Computed values

MgIn2GeO6 [R3] by r²SCAN+U => average volume per atom 11 Å3/atom
wurtzite-derived magnesium germanium nitride by the RPA on the volume (on r²SCAN's orbitals) => V0 (RPA) 11.73 Å3/atom
Au4TaF5 [P21/m], no spin by DFT-r2SCAN => density ρ 10.11 g cm⁻³, cohesive energy of the solid 4.64 eV/atom, DOS at EF 0.113 per eV per atom
In3P2 [R-3m] by r²SCAN+rVV10 => density ρ 5.35 g cm⁻³, formation energy with respect to competing phases 105 meV atom⁻¹, cohesive energy of the solid 3.18 eV/atom, DOS at EF 0.18 per eV per atom